DFT results

[PBEsol] MnZnSe2 (P-3m1): lattice constant a = 3.758 Å, lattice constant c = 6.104 Å, density = 6.188 g/cm³, mean distance to the nearest neighbour = 2.648 Å; vs experiment: Zn0.5Mn0.5Se (alloy, wurtzite, P63mc): density 4.7869 g/cm³ (X-ray density, X-ray diffraction)
[PBE] NaLaAg2Zn2 (Cm): computed band gap = 0.00 eV
[PBE] cuprite Cu2O, +1.5% biaxial strain parallel to (001): computed smallest direct gap = 0.394 eV; vs experiment: unstrained Cu2O (cuprite, Pn-3m): band gap 2.17 eV
[GLLB-SC] GaB3N2As2 (No. 25), P = 4 GPa: computed band gap = 0.66 eV